## Na2PdPtIn (001) (P2/m)
RPBE results
remark: relaxed again to a volume 10% larger than its try's
DFT-RPBE adsorption energy E_ads of O: 0.59 eV
DFT-RPBE CO adsorption energy: -1.10 eV
ΔE_O* − ΔE_CO* from RPBE: 1.69 eV

## Y2O2Te (Amm2)
DD-r2SCANH with spin-orbit coupling results
difference between the lowest direct and fundamental band gaps (E_dir − E_g) in DD-r2SCANH: 0.79 eV

## VMoC (P21/c)
r2SCAN results
bulk modulus: 284 GPa

## Sc6V7C12 (R-3)
r2SCAN results
G: 151 GPa
Young modulus: 369 GPa

## ZrSnS3 (Pnma)
r2SCAN+rVV10 results
G: 20 GPa
Young modulus: 51 GPa

## Rh8CdZn7Sb8 (R-3m), (0001) surface
r2SCAN results
H2 adsorption energy ΔE_ads in the molecular state from r2SCAN: -0.07 eV

## VNiB (Pnma)
a learned potential, on a structure that the potential relaxed and DFT didn't results
equilibrium volume V_0 from ML force field relaxation only (no DFT relaxation): 9.49 Å3/atom
formation energy from a machine-learning potential on its own relaxed structure without DFT relaxation: -0.505 eV/atom
ΔE_MLIP vs. competing phases (MLIP-relaxed, not DFT-relaxed): 65 meV atom⁻¹

## MnNi2Pt3 (P-3m1)
r2SCAN results
G: 92 GPa
Young modulus: 240 GPa